Computed values

compound  space group  system  method  remark  result
NbTi3Si4  #6  -  LDA  -  density of states N(E) averaged over approximately E_F ± 0.2 eV 0.506 states/eV per atom
ordered In0.375Ga0.625P0.25As0.75  #160  +3.6% shear strain between [1-100] and [0001]  HSE06  -  computed minimum direct band gap 0.633 eV; strain energy per atom 3.386 meV/atom; τ_shear 1.228 GPa
Ti3Ru  #71  -  sX-LDA  -  computed energy band gap 0.00 eV
Ta2ZrCN2  #156  -  PBEsol  -  bulk modulus B_0 314 GPa
K2HgSnTe4  #121  on the lattice of Rb2HgSnTe4  HSE06@PBE  -  computed energy band gap 1.12 eV
TiW2Mo2C5  P3m1  -  MACE-MPA-0 (machine-learned potential)  without LO-TO splitting  highest Γ-point phonon frequency 619 cm^-1
calcium orthovanadate  #12  -  HSE06  -  avg. distance from V to its 4 NNs 1.698 Å
TiOsIrIn  #216  -  r2SCAN  -  ΔE_f -0.47 eV per atom